Simulation summary

## gaseous SiMe(NMe2)3⁺, doublet, cation of: tris(dimethylamino)(methyl)silane
ωB97X-D3(BJ) results
largest N–Si–N bond angle: 109 degrees